DFT results

Cd2Zn2Pd4Pt3NiSc4 (No. 42); SG4 (remark: doubtful: it includes the strain energy of another functional's geometry); formation energy referenced to the P-4m2 phases of Sc2Pt2Pd2ZnCd and Sc2Ni2Pd2ZnCd 2.455 meV/atom